Simulation summary

Formula	Symmetry	Case	Theory	Shortest Zr–Zr distance [Å]	Minimum Zr–Rh nearest-neighbor distance [Å]	Shortest Rh–Rh distance [Å]
Rh	Fm-3m	randomly placed Zr atoms on Rh sites, 2.9 per 100 lattice sites	DFT-PBEsol	2.94	2.60	2.59